Calculated properties

We ran HSE06 on r2SCAN geometries on an In atom (neighbours O at 2.07, 2.10, 2.17, 2.17 and 2.18 Å; nearest metal Ga at 3.02 Å; 4.96 Å from the defect) at an O vacancy holding one H (charge 0; as H on metal; the missing O was bonded to 3 In and 1 Zn; nearest metals Zn at 1.8 Å, In at 2.2 Å, In at 2.4 Å, In at 2.4 Å and Ga at 3.7 Å) in amorphous InGaZnO4 (remark: a learned potential made the glass; it may ionize in a larger cell; this form is never the stable one in HSE06) and found that its net s spin on the atom (in its PAW sphere) is 0.003 electrons, its net p spin on the atom (in its PAW sphere) is 0.003 electrons and its net d spin on the atom (in its PAW sphere) is 0.001 electrons.